{"formula": "Q³ α-cristobalite SiO2(101) surface (4.9 SiOH nm⁻²)", "case": "band of the O-H stretch of weakly hydrogen-bonded OH bonded to Hf and Si (one mode per cell) at the reacting site after the step O-Hf(OMe)3* + H2S → O-Hf(OMe)2(SH)* + MeOH (earlier: Hf(OMe)4 monomer binds at O-H and loses OMe as MeOH), computational cell 1.6 nm² in area", "xc": "r2SCAN+rVV10", "remark": "not checked against measurements; the product may have lower forms", "infrared intensity per cell for polarization perpendicular to the surface [km/mol]": 27}